1. monoclinic LiN6NaSi4 in Cm: PBE0 (remark: doubtful: it includes the strain energy of another functional's geometry) energy of mixing from NaSi2N3 and LiSi2N3 in the Cmc21 structure 13.12 meV/atom